1. ordered CdS0.5Se0.5 (No. 156): PBEsol (remark: without LO-TO splitting) top zone-centre optical mode 263 cm-1
2. MoSb (No. 187): PBEsol (remark: without LO-TO splitting) top zone-centre optical mode 256 cm-1
3. AuNi2Si (Fm-3m): PBEsol (remark: without LO-TO splitting) top zone-centre optical mode 226 cm-1
4. cristobalite-like BPO4: PET-OMAD-S (machine-learned potential) (remark: without LO-TO splitting) top zone-centre optical mode 1090 cm-1
5. Al4Sr (No. 139): PBEsol (remark: without LO-TO splitting) top zone-centre optical mode 374 cm-1
6. L11 CuNi: PET-OMAD-S (machine-learned potential) (remark: without LO-TO splitting) top zone-centre optical mode 291 cm-1
7. Mo2Nb (No. 139): PBE (remark: without LO-TO splitting) top zone-centre optical mode 255 cm-1
8. La2Se3 (No. 164): PBEsol (remark: without LO-TO splitting) top zone-centre optical mode 175 cm-1
9. rhombohedral NaN3, at p = 9 GPa: PET-OMat-S (machine-learned potential) (remark: without LO-TO splitting) top zone-centre optical mode 2358 cm-1
10. PbSb2O6 (No. 162): LDA (remark: without LO-TO splitting) top zone-centre optical mode 642 cm-1
11. Ga2AlP2Sb (I-4m2): PET-OMAD-S (machine-learned potential) (remark: without LO-TO splitting) top zone-centre optical mode 408 cm-1
12. NbTaC (No. 156): PBEsol (remark: without LO-TO splitting) top zone-centre optical mode 650 cm-1